Within PET-OMat-S (machine-learned potential), WAu6Sn (P4/mmm, No. 123) is found to have a cell volume per atom of 19 A^3/atom.
SrCaPt3Zn (R3m, No. 160) (uniaxial [1-100] strain of +1.5%) was studied in HSE06, where its cell volume per atom equals 19 A^3/atom.